PET-MAD-S 1.6 (machine-learned potential) predicts that Mg₂HgSe₂Te (Cmc2₁) has a lowest zone-centre optic mode frequency (negative when imaginary) of 30.03 1/cm.
MACE-MPA-0 (machine-learned potential) gives Si₃GeSn₂ (P3m1) a lowest zone-centre optic mode frequency (negative when imaginary) of 32.54 1/cm.
PET-MAD-S 1.6 (machine-learned potential) predicts that ScPo (P63/mmc) has a lowest zone-centre optic mode frequency (negative when imaginary) of 68.27 1/cm.
GGA-PBEsol predicts that NbNi₄Al (F-43m) has a lowest zone-centre optic mode frequency (negative when imaginary) of -79.61 1/cm.
PET-MAD-S 1.6 (machine-learned potential) predicts that As3Te2S2 (C2/m) has a lowest zone-centre optic mode frequency (negative when imaginary) of -94.09 1/cm.
MACE-MPA-0 (machine-learned potential) predicts that W₃CrB₄ (Imm2) has a lowest zone-centre optic mode frequency (negative when imaginary) of 116.8 1/cm.
r²SCAN gives PuGe₂ (P6/mmm) (remark: not the ground state; doubtful: the cell isn't fully relaxed) a lowest zone-centre optic mode frequency (negative when imaginary) of 40.64 1/cm.
r²SCAN predicts that kotulskite (PdTe) (P63/mmc) (+0.75% shear strain between [1-100] and [0001]) has a lowest zone-centre optic mode frequency (negative when imaginary) of 73.91 1/cm.
GGA-PBEsol predicts that NaK₃ZrSe₂S₂ (Cmm2) has a lowest zone-centre optic mode frequency (negative when imaginary) of 31.90 1/cm, a strong-absorption onset (α = 10 μm⁻¹) of 3.301 eV, a reflectance at 589 nm of 9.259 %, a refractive index at a wavelength of 589 nm of 1.875, an imaginary refractive index (589 nm) of 0.000 and a refractive index at a wavelength of 193 nm of 1.181.
SevenNet-0 (machine-learned potential) predicts that Pb₄Sn₃S₇ (R3m) has a lowest zone-centre optic mode frequency (negative when imaginary) of -80.29 1/cm.
MACE-MPA-0 (machine-learned potential) predicts that CaPb₂Te₃ (Immm) has a lowest zone-centre optic mode frequency (negative when imaginary) of 38.95 1/cm.
rVV10 predicts that C3H3IN2O3 (P21/m) (at 1.5 GPa) has a lowest zone-centre optic mode frequency (negative when imaginary) of 45.57 1/cm.